Simulation summary

Calculations on the (100) surface of beta-NaFeO2-type ZnGeN₂ (8.2 Å thin film) with DFT-LDA (remark: doubtful: it includes the strain energy of another functional's geometry) yield a surface energy σ of 2.0 J m-2.